DFT results

compound, case, theory, calculated largest eigenvalue gap in the neighborhood of the Fermi level [eV], calculated highest occupied to lowest unoccupied eigenvalue gap [eV]
In6 S2 Se3 Te1, isolated sheet, mBEEF, 1.885, 1.885